Crystal, System, Method, Remark, Result
Langmuir–Hinshelwood step cyclo[CCHCH(O)CHCHCH](a) + O(a) → cyclo[CCCH(O)CHCHCH](a) + OH(a) over Mo(110), -, optB88-vdW//rev-vdW-DF2, not checked against measurements, ΔE of reaction with adsorbates at infinite separation 1.07 eV
bare tungsten(110), "reaction HfCp(NMe2)3 → C11H22HfN3* + H* (by C-H scission; HfCp(NMe2)3 = (cyclopentadienyl)tris(dimethylamido)hafnium) at a full inhibitor layer of isopropanol (bound by iPrOH → C3H7O* + ½ H2; 4.0 per nm²), less one molecule per cell,, simulation cell cross-section 1.48 nm²", rev-vdW-DF2//r²SCAN+rVV10, not checked against measurements; a structure isn't fully relaxed, reaction energy from the separated reactants to the adsorbed products -0.02 eV
"cleavage of hydrogen from surface-bound CH₃C, with CH₂C and H both staying adsorbed, on CoSi₂(111) terminated by silicon", -, r²SCAN+rVV10//rev-vdW-DF2, not checked against measurements, ΔE of reaction with adsorbates at infinite separation 0.00 eV
dissociation step *CH₃CH(CH)NC(CH₃)NCH(CH₃)CH₃ → *CH₃CH(CH₃)NC(CH₃)N + *CH₃CHCH on the (110) facet of CoAl terminated by both Al and Co, -, r²SCAN+rVV10//rev-vdW-DF2, not checked against measurements; the program warned about an electronic state; the slab's lower magnetic state isn't used, ΔE of reaction with adsorbates at infinite separation -0.53 eV
non-crystalline SiO₂ with 4.1 surface OH groups per square nanometer, "reaction [C2H3O2]* + Ru(dmbd)(CO)3 → [C2H3O2]Ru(dmbd)(CO)2* + CO (Ru(dmbd)(CO)3 = tricarbonyl(2,3-dimethylbutadiene)ruthenium) at a full inhibitor layer of acetic acid (bound by AcOH + OH* → C2H3O2* + H2O; 3.4 per nm²), less one molecule per cell,, simulation cell cross-section 1.45 nm²", r²SCAN+rVV10, not checked against measurements; one patch of a glass that a learned potential made; the slab has a lower form, "reaction energy from the separated reactants to the adsorbed products 0.61 eV; overall reaction energy, separated reactants to separated products 0.79 eV"
non-crystalline Al₂O₃ with 7.2 surface OH groups per square nanometer, "reaction O-H* + Ru(EtCp)(NC4H4) → O-Ru(NC4H4)* + EtCpH (Ru(EtCp)(NC4H4) = (ethylcyclopentadienyl)(pyrrolyl)ruthenium), simulation cell cross-section 1.11 nm²", HSE06-D3(BJ)//r²SCAN+rVV10, not checked against measurements; one patch of a glass that a learned potential made; the slab has a lower form, "reaction energy from the separated reactants to the adsorbed products 0.34 eV; overall reaction energy, separated reactants to separated products 1.90 eV; net reaction energy with reactants and products at infinite separation and the surface annealed 1.49 eV; by-product desorption energy 1.56 eV"
2×1-reconstructed clean Si(001), "reaction PH3(g) → PH2* + H* (dissociative adsorption) at facing atoms of two dimer rows (bare Si and bare Si), periodic surface cell, 2.36 nm²", RPBE//r²SCAN+rVV10, "not checked against measurements; a state with two lone dangling bonds may have a lower, spin-polarized form", "reaction energy ΔE, separated reactants → product -1.36 eV"
"H-covered 4H-SiC(0001) with bilayer steps, apart from the reacting sites", "reaction Si2H6(g) → SiH3* + SiH3* (dissociative adsorption) at two neighbouring atoms of a step's edge (bare C and bare C), periodic surface cell, 2.62 nm²", RPBE//r²SCAN+rVV10, not checked against measurements, "reaction energy ΔE, separated reactants → product -2.21 eV"
the reaction RuH(PF3)4* → RuH(PF3)3* + PF3* on Al-terminated RuAl(100), -, rev-vdW-DF2, this method puts whole depositions too far uphill; an adsorbate has partly split, ΔE of reaction with adsorbates at infinite separation -2.15 eV
β-phase Si₃N₄(0001) covered by 6.0 OH and 6.0 NH per nm², "reaction N-H* + HfCl4 → N-HfCl3* + HCl, simulation cell cross-section 1.50 nm²", HSE06-D3(BJ)//r²SCAN+rVV10, not checked against measurements; other bonds change too; the slab has a lower form, "reaction energy from the separated reactants to the adsorbed products 0.01 eV; overall reaction energy, separated reactants to separated products 0.44 eV; by-product desorption energy 0.43 eV"
scission of surface-bound RuH(PF₃)₃ into surface-bound RuH(PF₃)₂ and PF₃ on Ru(0001), -, RPBE//rev-vdW-DF2, this method puts whole depositions too far uphill; a bond is so stretched that an adsorbate may be little more than its pieces; a ligand is bound by another atom than usual, ΔE of reaction with adsorbates at infinite separation -0.04 eV
*CH₃OH → *CH₃ + *OH on the Al-terminated (110) facet of Al₃Ta, -, r²SCAN+rVV10//rev-vdW-DF2, not checked against measurements, ΔE of reaction with adsorbates at infinite separation -1.58 eV